First-principles data

formula & symmetry & case & method & remark & CBM effective mass [m_e] \\
\hline
Sn3Ge5Se7Te & Pm & +1.8% shear strain between [100] and [010] & rev-vdW-DF2 & doubtful: the k-points may have missed a band edge, or a crossing of bands & 0.23 \\
laurite (RuS2) & - & external pressure of 3 GPa & GLLB-SC & - & 0.42 \\
rhombohedral AlInO3 & R-3c & - & DFT-PBE & - & 0.27 \\
cubic AuRb & Pm-3m & - & PBE+SOC & - & 0.26 \\